First-principles data

| formula | symmetry | functional | result |
|---|---|---|---|
| SrMg | Pm-3m | r2SCAN | computed band gap 0.00 eV |
| Bi<sub>2</sub>HfF<sub>11</sub> | Ibam | r2SCAN | absorption of a small sphere in water (400 to 700 nm) 3.9 μm²/μm³; absorption of a small sphere in water (700 to 1350 nm) 15 μm²/μm³ |
| YMg<sub>5</sub>In<sub>6</sub> | Immm | r2SCAN | absorption of a small sphere in water (400 to 700 nm) 11 μm²/μm³; absorption of a small sphere in water (700 to 1350 nm) 2.6 μm²/μm³ |
| LiSr3BiO6 | C2/c | r2SCAN | electron density of states mass 0.52 m_e; effective density of conduction states at 300 K 9.5e+18 per cm³; distance to the next conduction band 0.68 eV; hole mass 2.8 m_e; hole density of states mass 3.2 m_e; effective density of valence states at 300 K 1.4e+20 per cm³ |
| orthorhombic YF3 | Pnma | GW (G0W0@r²SCAN) | computed band gap 12.26 eV |
| Ba<sub>2</sub>Ni<sub>7</sub>P<sub>4</sub> | Pmn2<sub>1</sub> | r2SCAN | states at the Fermi level per eV per atom of its element (Ba 5d) 0.40; states at the Fermi level per eV per atom of its element (Ni 3d) 0.74; states at the Fermi level per eV per atom of its element (P 3p) 0.43 |
| Ra<sub>4</sub>Mn<sub>3</sub>CmO<sub>12</sub> | R-3m | r²SCAN+U | computed whole band gap of the insulating spin 3.10 eV |
| Ca<sub>2</sub>Pt<sub>4</sub>Ga<sub>3</sub>Sn | P-4m2 | r2SCAN | mean Bader basin volume (Ca) 13.7 Å³; mean Bader basin volume (Pt) 25.6 Å³; mean Bader basin volume (Ga) 14.9 Å³; mean Bader basin volume (Sn) 19.3 Å³ |
| NiPd2As4 | C2/m | r2SCAN | volume 16.8 Å³/atom |
| LiAg<sub>4</sub>F<sub>7</sub> | P1 | r2SCAN | energy above hull 19 meV/atom; cohesive energy 3.17 eV/atom; density 6.01 g/cm³ |
| C15H12N2OS | P-1 | r²SCAN+rVV10 | distance to the next valence band 0.00 eV |
| PbCuTe<sub>2</sub>O<sub>7</sub> | Pbcm | r²SCAN+U | mean Bader basin volume (Pb) 21.7 Å³; mean Bader basin volume (Cu) 10.2 Å³; mean Bader basin volume (Te) 13.0 Å³; mean Bader basin volume (O) 13.2 Å³ |